Ag2 Ba1 Mg1 in No. 160 was studied in r²SCAN, where its width of the hyperbolic frequency range equals 0.00 eV and its mean interband ε″ (800–2500 nm) equals 33.

La2 O5 Pd1 Ra1 in No. 127 was studied in r²SCAN, where its number of electrons in occupied 5d states per La atom equals 1.2, its barycentre of the filled part of the La 5d band referenced to the valence band edge E_v equals -2.67 eV, its number of electrons in occupied 4f states per La atom equals 0.2, its barycentre of the filled part of the La 4f band referenced to the valence band edge E_v equals -1.72 eV, its number of electrons in occupied 4d states per Pd atom equals 8.5 and its barycentre of the filled part of the Pd 4d band referenced to the valence band edge E_v equals -2.16 eV.

Within r²SCAN, Ba1 O3 Pd1 in No. 12 is found to have a mean atomic volume of 14.3 Å3/atom.

Within r²SCAN, the 99Ru Mössbauer parameters of Mn1 Nb2 Ru1 in No. 123 is found to have a Ru Mössbauer isomer shift with respect to ruthenium metal of 0.04 mm/s, an electric quadrupole interaction parameter eQV_zz for ruthenium of 0.03 mm/s, a V_zz(Ru) of 0.34 ×10²¹ V/m² and an electric field gradient asymmetry η at the ruthenium nucleus of 0.00.